Simulation summary

monoclinic HfO2 [P21/c, #14], S–Sc defect pair (S_O–Sc_Hf), charge 0, spin 1/2, on the O site with 3 Hf at a mean 2.08 Å, about C1 symmetry, nucleus: Sc with 6 O at 2.06 to 2.39 Å and 1 S at 2.41 Å, part of the defect, 2.41 Å from the atom with the most spin; DD-PBE0 on HSE06 geometries (remark: this charge is never the stable one); spin-up minus spin-down electron count in the atom's Voronoi cell 0.017 electrons
Ga1 P1, O–Si defect pair (O_P–Si_Ga), charge -1, spin 1/2, about C1 symmetry, nucleus: P with 4 Ga at 2.35 to 2.57 Å, 2.57 Å from the atom with the most spin; DD-PBE0 on HSE06 geometries (remark: this charge is never the stable one); spin-up minus spin-down electron count in the atom's Voronoi cell 0.041 electrons
Si, Te–F defect pair (Te_Si–F_i), charge 0, spin 1/2, about C3v symmetry, nucleus: Si with 4 Si at 2.35 to 2.36 Å, 3.68 Å from the atom with the most spin, mean of 6 alike; PBEsol on HSE06 geometries (remark: the cell is far too small for this state; sensitive to the k-mesh); spin-up minus spin-down electron count in the atom's Voronoi cell 0.011 electrons
zinc-blende GaAs [F-43m], B on Ga's site next to O on As's site, charge 0, spin 1/2, about C3v symmetry, nucleus: Ga with 4 As at 2.45 to 2.46 Å, 6.51 Å from the atom with the most spin, mean of 3 alike; DD-PBE0 on HSE06 geometries (remark: this charge is never the stable one); spin-up minus spin-down electron count in the atom's Voronoi cell 0.003 electrons